Compound, Case, Theory, Remark, Result
amorphous Al2O3 surface with an OH density of 7.2 nm⁻², "reaction O-H* + Mo(NMe2)4 → O-Mo(NMe2)3* + HNMe2 (Mo(NMe2)4 = tetrakis(dimethylamido)molybdenum) at a full inhibitor layer of acetylacetone (enol) (bound by Hacac + OH* → C5H7O2* + H2O; 3.6 per nm²), less one molecule per cell,, 1.11 nm² supercell, gas pressure 10 Pa", transition-state theory on rev-vdW-DF2//r²SCAN+rVV10, not checked against measurements; one patch of a glass that a learned potential made; the slab has a lower form; with estimated vibrations, "Arrhenius activation energy Ea with the adsorbed state as initial state, T = 250 °C 2.30 eV; decadic logarithm of the rate coefficient in s⁻¹ for reaction out of the adsorbed state at 250 °C -12.8; log10 of the reverse rate constant in s⁻¹ at 250 °C 10.0; log10 of the reactive sticking probability at 250 °C -26.5"
amorphous SiO2 surface with an OH density of 4.1 nm⁻², "reaction OH* + benzotriazole → C6H4N3* + H2O, 1.45 nm² supercell, gas pressure 10 Pa", transition-state theory on ωB97M-V//r²SCAN+rVV10, r2SCAN+rVV10 missed its lab check on sticking probabilities; one patch of a glass that a learned potential made; the slab has a lower form, "Arrhenius activation energy Ea with the adsorbed state as initial state, T = 250 °C 1.41 eV; decadic logarithm of the rate coefficient in s⁻¹ for reaction out of the adsorbed state at 250 °C -1.0; log10 of the reverse rate constant in s⁻¹ at 250 °C 8.0; log10 of the reactive sticking probability at 250 °C -6.9"
bare Cu(111), "reaction Ru(tmm)(CO)3 → Ru(tmm)(CO)2* + CO* (Ru(tmm)(CO)3 = tricarbonyl(trimethylenemethane)ruthenium) at a full inhibitor layer of iodoethane (bound by EtI → C2H5* + I*; 2.7 per nm²), less one molecule per cell,, 1.48 nm² cell, gas at 10 Pa", transition-state theory on rev-vdW-DF2//r²SCAN+rVV10, "not checked against measurements; the inhibitors move aside, over an unknown barrier; with estimated vibrations", "Arrhenius activation energy Ea with the adsorbed state as initial state, T = 250 °C 0.45 eV; decadic logarithm of the rate coefficient in s⁻¹ for reaction out of the adsorbed state at 250 °C 8.7; log10 of the reverse rate constant in s⁻¹ at 250 °C 7.9; log10 of the site-normalized forward reaction rate in s⁻¹ at 250 °C, treating the reaction as irreversible 0.3"
W(110) (clean surface), "reaction [C5H7O2]* + Ru(tmm)(CO)3 → [C5H7O2]Ru(tmm)(CO)2* + CO (Ru(tmm)(CO)3 = tricarbonyl(trimethylenemethane)ruthenium) at a full inhibitor layer of acetylacetone (enol) (bound by Hacac → C5H7O2* + ½ H2; 2.7 per nm²), 1.48 nm² supercell, gas pressure 10 Pa", transition-state theory on r²SCAN+rVV10, "not checked against measurements; a higher saddle may lie on the way; from a constrained structure, not a true saddle; the top may be a constrained point on the way into the layer; with estimated vibrations", "Arrhenius activation energy Ea with the adsorbed state as initial state, T = 250 °C 2.39 eV; log10(ν / s⁻¹) of the reaction out of the adsorbed state at 250 °C 9.8; decadic logarithm of the rate coefficient in s⁻¹ for reaction out of the adsorbed state at 250 °C -13.2; log10 of the reverse rate constant in s⁻¹ at 250 °C -1.7; log10 of the reactive sticking probability at 250 °C -27.1"
amorphous Si3N4 with 4.3 NH2 and 4.3 NH per nm², "reaction N-H* + Hf(NEtMe)4 → N-Hf(NEtMe)3* + HNEtMe (Hf(NEtMe)4 = tetrakis(ethylmethylamido)hafnium), 2.33 nm² cell, gas at 10 Pa", transition-state theory on optB88-vdW//r²SCAN+rVV10, r2SCAN+rVV10 missed its lab check on sticking probabilities; its edge-sharing tetrahedra may be unusually reactive; one patch of a glass that a learned potential made; the slab has a lower form, "Arrhenius activation energy Ea with the adsorbed state as initial state, T = 250 °C 0.33 eV; decadic logarithm of the rate coefficient in s⁻¹ for reaction out of the adsorbed state at 250 °C 9.4; log10 of the reverse rate constant in s⁻¹ at 250 °C 9.3; log10 of the reactive sticking probability at 250 °C -0.3"
Ru(0001) (clean surface), "reaction HfCl4 → HfCl3* + Cl* at a full inhibitor layer of 1-hexyne (bound by BuCCH → C6H9* + ½ H2; 6.3 per nm²), less one molecule per cell,, 1.57 nm² supercell, gas pressure 10 Pa", transition-state theory on optB88-vdW//r²SCAN+rVV10, "not checked against measurements; from a constrained structure, not a true saddle; the top may be a constrained point on the way into the layer; with estimated vibrations", "Arrhenius activation energy Ea with the adsorbed state as initial state, T = 250 °C 1.34 eV; decadic logarithm of the rate coefficient in s⁻¹ for reaction out of the adsorbed state at 250 °C -1.0; log10 of the reverse rate constant in s⁻¹ at 250 °C 12.9; log10 of the site-normalized forward reaction rate in s⁻¹ at 250 °C, treating the reaction as irreversible -9.7"
"TiN (100), bare", "reaction [C4H10O3Si]H* + Ru(EtCp)2 → [C4H10O3Si]Ru(EtCp)* + EtCpH (Ru(EtCp)2 = bis(ethylcyclopentadienyl)ruthenium) at a full inhibitor layer of butyltrihydroxysilane (bound by Si(nBu)(OH)3 → SiC4H11O3* + ½ H2; 5.6 per nm²), less one molecule per cell,, 1.78 nm² supercell, gas pressure 10 Pa", transition-state theory on optB88-vdW//r²SCAN+rVV10, "not checked against measurements; from a constrained structure, not a true saddle; with estimated vibrations", "Arrhenius activation energy Ea with the adsorbed state as initial state, T = 250 °C 5.94 eV; decadic logarithm of the rate coefficient in s⁻¹ for reaction out of the adsorbed state at 250 °C -43.7; log10 of the reactive sticking probability at 250 °C -54.7"
amorphous TiO2 surface with an OH density of 4.1 nm⁻², "reaction O-H* + Hf(NMe2)4 → O-Hf(NMe2)3* + HNMe2 (Hf(NMe2)4 = tetrakis(dimethylamido)hafnium), 1.46 nm² supercell, gas pressure 10 Pa", transition-state theory on r²SCAN+rVV10, this method missed its lab check on sticking probabilities; one patch of a glass that a learned potential made, "Arrhenius activation energy Ea with the adsorbed state as initial state, T = 250 °C 0.25 eV; log10(ν / s⁻¹) of the reaction out of the adsorbed state at 250 °C 14.7; decadic logarithm of the rate coefficient in s⁻¹ for reaction out of the adsorbed state at 250 °C 12.3; log10 of the reverse rate constant in s⁻¹ at 250 °C 3.0; log10 of the reactive sticking probability at 250 °C 0.0"